{"compound": "BaPtSiSr", "system": "(11-20) film, about 11 Å thick (on the ordered crystal's own axes)", "method": "HSE06", "calculated band gap [eV]": 0.00}
{"compound": "orthorhombic silver tetrathiophosphate", "space_group": "Pmn2₁", "system": "point defect Bi_S (site 2 of 3), 1 in 16", "method": "r²SCAN", "substitution energy [eV]": 2.20}
{"compound": "tetragonal CePtSi (100) surface", "space_group": "I4₁md", "system": "4.1 Å film", "method": "r²SCAN", "density of states within about 0.2 eV of the Fermi level [states/eV per atom]": 2.244}
{"compound": "orthorhombic Co₂Sc₇Se₂ (010) surface", "space_group": "Imm2", "system": "13.8 Å film", "method": "LDA", "remark": "doubtful: it includes the strain energy of another functional's geometry", "surface energy [J/m²]": 1.92}
{"compound": "PdNiAuIn2", "space_group": "P3m1", "method": "r²SCAN", "lattice constant a [Å]": 4.363, "lattice constant c [Å]": 5.452, "density [g/cm³]": 10.93, "mean distance to the nearest neighbour [Å]": 2.646, "mean distance from Au to its 11 nearest neighbours [Å]": 2.865}
{"compound": "tetragonal RhSnSr", "space_group": "P4/nmm", "method": "PBEsol", "energy of formation [eV per atom]": -0.63}
{"compound": "orthorhombic FeMn₃Ni₅Pd", "space_group": "Pmm2", "method": "r²SCAN", "remark": "doubtful: it relaxed to a cell whose proportions differ from the given one's by over 8%", "volume [Å³ per atom]": 12.2}
{"compound": "cubic AgAuScY", "space_group": "F-43m", "system": "point defect Oᵢ×, 32-atom cell", "method": "HSE06", "density of states within about 0.4 eV of the Fermi level [states/eV per atom]": 0.522}